With LAK on r2SCAN geometries, we obtain for an In atom (neighbours O at 2.12, 2.13, 2.21, 2.25, 2.25 and 2.35 Å; nearest metal Zn at 2.87 Å; 4.93 Å from the defect) at an O vacancy (charge +1; the missing O was bonded to 1 In, 1 Ga and 1 Zn; nearest metals Ga at 1.8 Å, In at 2.3 Å, Zn at 2.6 Å, Ga at 3.4 Å and Zn at 3.5 Å) in amorphous phase of In-Ga-Zn-O with 2:1:1 cation stoichiometry (remark: a learned potential made the glass; it may ionize in a larger cell; this form is never the stable one in HSE06) a net s spin on the atom (in its PAW sphere) of 0.004 electrons, a net p spin on the atom (in its PAW sphere) of 0.002 electrons and a net d spin on the atom (in its PAW sphere) of 0.001 electrons.
Calculations on an O atom (bonded to 1 Ga and 2 Zn; 3.63 Å from the defect) at an O vacancy (charge +2; the missing O was bonded to 2 Ga and 2 Zn; nearest metals Zn at 2.1 Å, Ga at 2.3 Å, Ga at 2.4 Å, Zn at 2.4 Å and Ga at 2.9 Å) in amorphous InGaZnO4 of low density (5.53 g/cm³) with r2SCAN (remark: such values missed their lab check; a learned potential made the glass) yield a quadrupole coupling C_Q of ¹⁷O of 5.39 MHz and a field-gradient asymmetry η of 0.84.
With r2SCAN+rVV10, we obtain for a loss peak (mostly the O-H stretch of hydrogen-bonded OH bonded to two Hf) in the infrared difference spectrum (after less before, reacting groups only, field normal to the surface, 20 cm-1 line width) of the step OH* + EtSH → SEt* + H2O on hydroxylated (-111)-oriented monoclinic HfO2 surface with 2.3 × 10¹⁴ terminal and 2.3 × 10¹⁴ bridging OH per cm² (lateral cell size 1.3 nm²) (remark: such values missed their lab check in r2SCAN+rVV10; the product may have lower forms) a harmonic wavenumber of 3111 cm-1.
With r2SCAN, we obtain for a vacancy of Be next to a vacancy of O in wurtzite BeO [P63mc] (charge 0) a Bader charge of Be (mean over 2 atoms 3.3 Å from the defect's centre) of 1.72 e and a Bader charge of O (mean over 2 atoms 3.4 Å from the defect's centre) of -1.73 e.
Calculations on Zr on Al's site paired with one Al vacancy in ZrAl [Cmcm] with PBEsol (remark: the same calculation in r2SCAN missed its lab check on diffusion in compounds; a lower path may exist) yield a migration barrier (along b) of 2.07 eV and an activation energy of diffusion, formation plus migration (along b, stoichiometric crystal at 300 °C) of 5.01 eV.
Calculations on a (001)-oriented surface of orthorhombic NiSi (nickel monosilicide) [Pnma] (outer planes as cut: Ni/Ni/Si/Si at depths of 0.0/0.7/1.3/2.2 Å, axes: 5.2 × 3.4 × 5.6 Å) with rev-vdW-DF2 (remark: not checked against measurements) yield a work function of 4.47 eV. Experiment gives NiSi (Pnma) a work function of 4.84 eV.
Calculations on a surface O atom (bonded to Si, and to Hf of the adsorbate; 0.3 Å below the adsorbate-free surface's top heavy atom) beside the adsorbed product of the step O-HfCl3* + O → O-HfOCl2* + Cl (earlier: HfCl4 binds at O-H and loses Cl as HCl) on α-cristobalite SiO2(101) with 4.9 single silanols per nm² (coverage 0.61 per nm²) with HSE06 ΔSCF on r2SCAN+rVV10 geometries (remark: its lab check passed, but had no case like this; the product may have lower forms) yield a core-level O 1s binding energy (from the vacuum level of the adsorbate-free surface, calibrated to one measured line) of 537.40 eV and a core-level O 1s binding-energy shift (relative to the substrate's own line) of -0.55 eV.
Calculations on the aqueous conversion of [Cd(C2H3O2)(H2O)6]⁺ (pentagonal bipyramidal, singlet, ligand bound by 1 carboxyl O) to [Cd(C2H3O2)(H2O)5]⁺ (octahedral, singlet, ligand bound by 1 carboxyl O) (balanced by liquid water; ligand, in any protonation state: acetate) with ωB97M-V/SMD//B3LYP-D4 with no outer waters (remark: not checked against measurements) yield a standard Gibbs energy change at 25 °C of -12.8 kJ/mol.